DFT results

scalar-relativistic CCSD(T) predicts that a two-atom system of uncharged Ga and Re in free space (lowest-energy spin-unrestricted solution found) (remark: less sure, as one determinant describes the pair poorly; unlike r2SCAN's) has a net number of unpaired electrons at 1.4 Å of 2.

ωB97M-V/SMD//B3LYP-D4 gives the aqueous cleavage of the Si-N bond of Si(NH2)2F-NHSiH3 (a cluster model of silicon nitride) by H3PO4 (4 further explicit waters, etchant at 1 mol/L, associative path) (remark: this method missed its lab check) a ΔG(INT3, adduct) vs. separated reactants at 25 °C of -57.6 kJ/mol, a free energy ΔG of the fourth reaction intermediate referenced to infinitely separated reactants (adduct, 25 °C) of -60.9 kJ/mol, a ΔG(TS5) vs. separated reactants (2 H transfers, 25 °C) of -46.2 kJ/mol, a G_rel of the 5th intermediate (adduct, T = 25 °C, referenced to separated reactants) of -90.6 kJ/mol, a G_rel of the 6th TS (Si–N bond scission, T = 25 °C, zero at separated reactants) of -56.0 kJ/mol and a relative free energy of the product complex (PC) at 25 °C, with the sum of the isolated reactants set to zero of -93.8 kJ/mol.

PBE0-D3(BJ)//ωB97X-D3(BJ) predicts that the gas-phase dissociative ionization e⁻ + PtCp(OH) → PtCp + OH⁺ + 2 e⁻ (remark: not checked against measurements) has a 0 K thermochemical limit for the reaction of 16.64 eV.

PW6B95-D3(BJ)//ωB97X-D3(BJ) gives the bimolecular gas-phase exchange ScCl3 + SiH(CH3)3 → ScHCl2 + SiCl(CH3)3 (remark: not checked against measurements) a ΔH_rxn at 298 K of 108.5 kJ/mol.

rev-vdW-DF2 gives the reaction Rh(C2H4)2(acac)(g) + 23/2 O3(g) → Rh(s) + 2 C2H4(g) + 5 CO2(g) + 23/2 O2(g) + 7/2 H2O(g) (acac: acetylacetonate) (remark: this method missed its lab check, putting depositions too far uphill) an electronic contribution to the reaction energy of -38.45 eV, a Gibbs free energy change at 200 °C for gaseous reactants and products each at 1 bar of -45.01 eV, a Gibbs free energy change at 300 °C for gaseous reactants and products each at 1 bar of -46.39 eV and a Gibbs free energy change at 400 °C for gaseous reactants and products each at 1 bar of -47.73 eV.

PBEsol gives the S adatom on the (111) surface of Cu (Fm-3m) (S at the A-type step, bound to 2 step-edge, 2 step-foot and 1 terrace Cu atoms, unreconstructed vicinal (557) surface, terrace width 12.4 Å, one S per 7.6 Å of step length) a height relative to the unrelaxed step edge of -0.15 angstrom, a lateral offset from the unrelaxed step edge toward the lower terrace of 1.80 angstrom and a minimum S-Cu distance of 2.27 angstrom.

HSE06 on r2SCAN geometries gives a Zn atom (bonded to 4 O at 1.90 to 2.33 Å) in a-InGaZnO (In:Ga:Zn = 2:1:2) (quenched sample no. 4, free of defects) (remark: such values missed their lab check; a learned potential made the glass) a nuclear quadrupole coupling constant C_Q of ⁶⁷Zn of 30.9 MHz.

r2SCAN gives a Zr-for-Y substitution in rhombohedral YOF (R-3m) a Zr–O nearest-neighbour bond length for charge 0 of 2.12 angstrom, a displacement of Zr from the lattice site in charge state 0 of 0.18 angstrom, a Zr–O nearest-neighbour bond length for charge -2 of 2.17 angstrom and a displacement of Zr from the lattice site in charge state -2 of 0.33 angstrom.

RPBE on rescaled r2SCAN geometries gives an unsupported (110) film with a thickness of 2.96 nm, made of Al (Fm-3m) (21 monolayers, 300 K, transport along [001]) (remark: not checked against measurements) a G_ball/W of 47.8 G₀/nm, a ballistic electrical conductance divided by cross-section area of 1.23 ×10¹⁵ S/m², a specific ballistic conductance (G/A) divided by its bulk value of 0.804 and a CRTA conductivity divided by the bulk value at identical τ of 0.698.

HSE06 ΔSCF on r2SCAN geometries predicts that an O atom (of a hydroxyl; neighbours In at 2.19 Å (which has 5 O), In at 2.24 Å (7 O), In at 2.28 Å (6 O); H at 1.004 Å; 1.0 Å from the defect) at interstitial H (charge -1; as a hydroxyl; nearest metals In at 2.4 Å, In at 2.5 Å, In at 2.6 Å, In at 2.8 Å and In at 3.1 Å) in non-crystalline In2O3 (remark: a learned potential made the glass; the structure isn't a minimum in HSE06; metals trap two of the electrons, and in HSE06 such forms are almost never as stable as charge +1; includes a lasting rearrangement of the glass; without the cell's charged background, about 0.2 eV higher per unit of positive charge) has an O 1s BE shift vs. mean O BE of the defect-free film of 1.23 eV.

harmonic transition-state theory on rev-vdW-DF2 predicts that the decomposition of the HCl adsorbate to Cl and H adatoms on mixed Al/Sc-terminated Al3Sc(111) (remark: this method missed its lab check on barriers; the path may rise further; probably too high; only an estimate, as no saddle converged) has a log₁₀ of the forward rate constant kf (s⁻¹) at 200 °C of 12.7, a log₁₀ of the forward rate constant kf (s⁻¹) at 300 °C of 12.7, a log₁₀ of the forward rate constant kf (s⁻¹) at 400 °C of 12.7, a log10 of the backward rate constant in site⁻¹ s⁻¹ at 300 °C and unit coverages of -1.6 and a log10 of the reaction probability per incident gas molecule at 300 °C of 0.0.

r2SCAN ΔSCF predicts that an In atom (neighbours O at 2.09, 2.15, 2.17 and 2.24 Å; H at 1.90 Å; nearest metal In at 3.21 Å; 1.9 Å from the defect) at an O vacancy holding one H (charge -1; as H on metal; the missing O was bonded to 4 In; nearest metals In at 2.1 Å, In at 2.3 Å, In at 2.3 Å, In at 2.6 Å and Ga at 3.1 Å) in amorphous In-Ga-O with In:Ga = 1:1 (remark: not checked against measurements; a learned potential made the glass; it may ionize in a larger cell; metals trap two of the electrons, and in HSE06 such forms are almost never as stable as charge +1; without the cell's charged background, about 0.2 eV higher per unit of positive charge) has an In 3d BE shift vs. mean In BE of the defect-free film of -0.05 eV.

PBEsol gives the W-terminated WC-type WC(0001) / fcc Cu(111) junction (listed from the bottom up, matched at 3:4 surface cells, strained by up to 0.1%, each crystal's close-packed rows turned from the last one's by 30°) (remark: the same calculation in r2SCAN missed its lab check; an idealized interface) a work of adhesion (WoA) at the bottom WC/top Cu interface of 3.69 J/m2.

HSE06 predicts that a Sb-for-Ga substitution in zinc-blende GaAs (F-43m) (charge-neutral) (remark: rough, as its electronic state depends on the k-points) has a d(Sb–As) for the 4 closest As atoms of 2.71 angstrom.

r2SCAN+rVV10 predicts that pseudomorphic Ag on bare WC(0001), ending in W has an in-plane biaxial strain relative to the film's own bulk fcc (111) (positive = tensile) of 0.8 %.

r2SCAN with HSE06 band edges + a polaron self-interaction correction predicts that a Zn-for-Hf substitution in zircon-type HfSiO4 (remark: a charge may not be stable; such peaks were too low in GaN) has a peak photon energy emitted if electron capture by the -1 charge state is radiative of 4.44 eV.